MACE-MPA-0 (machine-learned potential) run on Pb₅Zr₃Sn₂O₁₅ (#160) finished: K0 = 112 GPa